Task: estimate the PBEsol result for ZrTi2N3 [P4/mmm].
Answer: formation energy -1.86 eV/atom

Task: estimate the r2SCAN+D3(BJ) result for ordered HgBr₁.₅I₀.₅ [Cm] (at a pressure of 2 GPa) (remark: without LO-TO splitting).
Answer: highest zone-center phonon frequency 222 cm-1

Task: estimate the r2SCAN result for ordered In₀.₅Ga₀.₅P₀.₂₅Sb₀.₂₅As₀.₅ [Pm].
Answer: density 5.295 g/cm³, mean distance to the nearest neighbour 2.509 Å, lattice constant a 5.973 Å, lattice constant b 4.212 Å, lattice constant c 8.372 Å and β of the conventional cell 90.02 °

Task: estimate the r2SCAN+rVV10 result for Cu₂CrS₄ [I4̄2m].
Answer: hole mass (harmonic mean over directions) 0.730 m_e

Measurements on Ta4Al (phase not stated) find a formation enthalpy of -43.5 kJ/mol (298 K, Knudsen effusion mass spectrometry).
Q: What does SevenNet-0 (machine-learned potential) give for Ta₄Al [I4/m] (remark: doubtful: it relaxed to a cell whose proportions differ from the given one's by over 8%)?
A: The formation energy is -0.10 eV/atom.

Task: estimate the HSE06 result for ordered In₀.₇₅Ga₀.₂₅Bi [P4̄m2].
Answer: calculated band gap 0.00 eV

Q: What does PBEsol give for Au₂ZnSiSe₂Te₂ [C2] (remark: without LO-TO splitting)?
A: The highest zone-center phonon frequency is 398 cm-1.

Task: estimate the MACE-MPA-0 (machine-learned potential) result for Nb4V2Mo3 [P-3m1].
Answer: volume 16.4 Å³/atom

Task: estimate the MACE-MPA-0 (machine-learned potential) result for Ba₂Ag₂S₃O [Fmmm].
Answer: formation energy -1.11 eV/atom

Q: What does SCAN+rVV10 give for AuO₂F₆ [P1̄] (at a pressure of 2 GPa)?
A: The largest spin moment on one atom is 0.441 μB.

Q: What does r2SCAN give for Ba₂GaTaO₆ [Fm3̄m]?
A: The formation energy is -3.01 eV/atom.

Task: estimate the SOGGA result for Rb2CaMgSb2 [P-4m2] (remark: doubtful).
Answer: mean electronic relative permittivity 7.122 and long-wavelength refractive index (mean over directions) 2.669